- Ti2CN in I4_1/amd, Zr dopant on a Ti site (Zr_{Ti}), ordered phase of the alloy: r2SCAN (remark: not checked against measurements) solution energy of Zr relative to bulk Zr and bulk Ti 0.60 eV
- interstitial Ir in amorphous Y2Si2O7, in charge state +2, E_F = (E_VBM + E_CBM)/2, averaged over the most favourable site per cell: PBEsol on r2SCAN geometries (remark: not checked against measurements; a learned potential made the glass; the glass settled further in some cells) dissolution energy relative to bulk Ir 4.36 eV, solution energy relative to an isolated Ir atom -4.01 eV
- interstitial Y in amorphous AlN, in charge state +1, E_F = (E_VBM + E_CBM)/2, averaged over the most favourable site per cell: HSE06 on r2SCAN geometries (remark: not checked against measurements; a learned potential made the glass) solution energy relative to an isolated Y atom -4.70 eV
- Ti2AlN in P63/mmc, Nb on Ti's site: r2SCAN (remark: not checked against measurements) solution energy of Nb relative to bulk Nb and bulk Ti 0.87 eV
- NbC (columbium carbide) in Fm-3m, bound N–vacancy pair, with the vacancy on the Nb site,, N neighboring 5 Nb, matrix C moved off the regular sites, counting the energy to form the vacancy, NH3 as N source and H2 as by-product, removed Nb sent to its elemental reservoir: r2SCAN+rVV10 on rescaled r2SCAN geometries (remark: not checked against measurements; the defect's cell may have distorted, which slightly raises its energy) solution energy E_sol excluding zero-point energy 5.52 eV, solution energy with zero-point vibrational energy (ZPVE) evaluated at the r2SCAN level 5.08 eV
- TaN (tantalum(III) nitride) in P-6m2, Fe dopant on a Ta site (Fe_{Ta}), rich limits from the elemental reference phases or the onset of spontaneous vacancy formation, neglecting secondary compound phases: RPBE on r2SCAN geometries (remark: not checked against measurements) heat of solution of bulk iron at the Ta-rich limit 2.48 eV, heat of solution of bulk iron at the N-rich limit 0.59 eV
- HfB2 (hafnium diboride) in P6/mmm, Sn interstitial (Sn_{i}): PBEsol on r2SCAN geometries (remark: not checked against measurements; may not be converged with the cell's size; it pushes an atom of B off its site) dissolution energy of Sn, referenced to bulk Sn 13.65 eV
- TiTaN2 in I4_1/amd, bound F–vacancy pair, with the vacancy on the N site,, F surrounded by 3 Ta + 3 Ti + 12 N, incl. vacancy formation, μ_F from gaseous F2, μ_N of the removed atom from elemental N: RPBE on rescaled r2SCAN geometries (remark: not checked against measurements; the real crystal is probably full of vacancies, unlike this ideal one) solution energy E_sol excluding zero-point energy -0.34 eV, solution energy with zero-point vibrational energy (ZPVE) evaluated at the r2SCAN level -0.33 eV